r2SCAN+rVV10 run on PtGeTe in P213 finished: compression modulus = 127 GPa
DFT-r2SCAN run on tetragonal Cr1 Ir2 Zn1 in P4/mmm finished: total magnetic moment per atom = 0.00 μ_B/atom
r2SCAN+U run on cubic Mg1 Mo2 O4 in Fd-3m finished: max. atomic moment = 1.75 Bohr magnetons, spontaneous magnetization = 0.00 T, ferromagnetic stabilization energy relative to the lowest competing magnetic order = -217 meV per magnetic atom
DFT-r2SCAN run on triclinic Ag8 F28 Ga4 Mg3 Rh1 in P1 (remark: the magnetic order is undecided) finished: total magnetic moment per atom = 0.02 μ_B/atom